Calculated properties

## CoV2O6 [Amm2]
r²SCAN+U results
electron mass (along a): 2.4 m_e
electron mass (along b): 2.6 m_e
electron mass (along c): 12 m_e

## cesium sodium plutonium sulfide (Cs2Na2PuS4) [C2/m]
r²SCAN+rVV10 results
electron mass (along b): 29 m_e
electron mass (at 12° from [101]): 33 m_e

## SiO2 [Cc]
r²SCAN results
electron mass (at 14° from a): 0.56 m_e
electron mass (along b): 0.56 m_e
electron mass (at 14° from the normal to the ab plane): 0.56 m_e
experiment: SiO2 (amorphous): electron mass 0.5 m_e (film, tunnelling effective mass, thermally grown thin oxide, Fowler-Nordheim tunnelling)

## Li4Ca(BO3)2 [Pnnm]
r²SCAN results
electron mass (along c): 0.45 m_e
electron mass (along a): 0.79 m_e
electron mass (along b): 0.82 m_e